Simulation summary

Formula & Case & Functional & Remark & Isotropic ¹⁷⁷Hf hyperfine coupling a [MHz] & Axial ¹⁷⁷Hf hyperfine coupling b (A∥ = a + 2b) [MHz] \\
\hline
m-HfO2 & N atom occupying an O lattice site next to a N atom occupying an O lattice site, charge +2, spin 1, on the O site with 3 Hf at a mean 2.08 Å and the O site with 3 Hf at a mean 2.08 Å, about C1 symmetry, nucleus: Hf with 6 O at 2.06 to 2.22 Å and 1 N at 2.26 Å, 2.26 Å from the atom with the most spin & PBEsol on HSE06 geometries & the isotropic part lacks core polarization & 31.1 & 3.88 \\